First-principles data

rSCAN predicts that Zr4NiCu (I422) has an average DOS within approximately ±0.2 eV of the Fermi level of 1.006 states/eV per atom.
optB86b-vdW predicts that Zr3VC3N (R3m) has an average DOS within approximately ±0.2 eV of the Fermi level of 0.235 states/eV per atom.
DFT (r2SCAN) predicts that monoclinic Pt₂CuAgGa₄ (Pm, monoclinic) (fixed Pt₂AgAuGa₄ cell) has an average DOS within approximately ±0.2 eV of the Fermi level of 0.285 states/eV per atom.
rMS-RPBEl predicts that trigonal Ta₃TiC₂Pb₂ (P3m1, trigonal) has an average DOS within approximately ±0.2 eV of the Fermi level of 0.436 states/eV per atom.
DFT-LDA gives tetragonal Sc₂ZrAs₃ (I4/mmm, tetragonal) an average DOS within approximately ±0.2 eV of the Fermi level of 0.308 states/eV per atom.
r2SCAN+D3(BJ) gives monoclinic AgAuS₂ (C2/m, monoclinic) ((010) biaxial strain, ε = +0.75%) an average DOS within approximately ±0.2 eV of the Fermi level of 0.089 states/eV per atom, a strain energy Es of 0.431 meV atom⁻¹ and an average in-plane normal stress (+ tensile, − compressive) of 0.530 GPa.
hybrid DFT (HSE06) predicts that TaPd (P4/nmm) has an average DOS within approximately ±0.2 eV of the Fermi level of 0.359 states/eV per atom, a mean Fermi velocity ⟨vF⟩ of 6.082 10⁵ m/s, a Voigt–Reuss–Hill shear modulus of 90.05 GPa, a Hill-averaged Young's modulus of 238.1 GPa, an elastic stiffness constant C11 of 297.9 GPa and an elastic stiffness constant C12 of 213.3 GPa.
PBEsol+SOC gives trigonal Fe₂Pt (P3̄m1, trigonal) an average DOS within approximately ±0.2 eV of the Fermi level of 1.208 states/eV per atom, a maximum site-projected spin moment of 2.793 μ_B and a largest absolute orbital contribution to an atom's magnetic moment of 0.099 μ_B.